compound; space group; system; theory; remark; result
hexagonal NiIn3; P63/mmc, No. 194; -; r²SCAN; -; density of states within about 0.2 eV of the Fermi level 0.425 states/eV per atom
ScInAl4N6; Cm; -; PET-MAD-S 1.6 (machine-learned potential); -; volume 12 Å³/atom
monoclinic PtSn2Nb2S10; Cm, No. 8; shear strain of +1.5% between the [001] and [010] directions; PBE+D3(BJ); -; shortest distance from S to its first shell of neighbours 2.310 Å
zincblende zinc monoselenide; -; +3.6% biaxial strain in (001), no Poisson relaxation; Stillinger-Weber (force field); -; "energy relative to the unstrained cell 26.60 meV/atom; mean in-plane stress, positive in tension 5.073 GPa"
rhombohedral ordered Cd0.5Zn0.5SnO3; R3, No. 146; -; GGA-PBE; -; energy of formation -1.3 eV/atom
trigonal Nb3VC2; P3m1, No. 156; -; r²SCAN+D3(BJ); doubtful: the cell is unstable against strain in DFT; "elastic constant C44 70.24 GPa; Poisson's ratio (Hill average) 0.322; longitudinal speed of sound in a polycrystal 6.972 km/s; transverse speed of sound in a polycrystal 3.573 km/s; elastic Debye temperature 504.6 K"
hexagonal Sc2YAlO6; P-6m2, No. 187; -; MACE-MPA-0 (machine-learned potential); without LO-TO splitting; top optical phonon 787 cm-1
tetragonal CuSnO2; I4mm, No. 107; -; LAK; doubtful; largest spin moment on one atom 0.608 μB